First-principles data

AlBeAsTe (space group Pmm2, orthorhombic) | r²SCAN | volume per atom: 22.9 Å³/atom
SbO₂ (space group Pna2₁, orthorhombic) | r²SCAN | magnetization M: 0.00 μB/atom